Simulation summary

ZrGeO4 in Cm (on the lattice of TiGeO4) was studied in LAK, where its electron effective mass m* equals 0.62 m_0.